compound  space group  case  functional  harmonic vibrational frequency (64-site supercell, single k-point) [1/cm]
diamond cubic Si  Fd-3m  C on Si's site next to interstitial H, charge 0, C3v symmetry, local vibrational mode: the 3rd highest of 4, 2-fold degenerate  HSE06 at r²SCAN's lattice  654